First-principles data

1. ZnYCsTe3 (Cmcm, orthorhombic): HSE calculated least direct gap 2.14 eV, calculated band gap with spin-orbit coupling 1.87 eV
2. InGe2SbTe5 (P3m1, trigonal): r²SCAN+rVV10 formation energy -0.14 eV per atom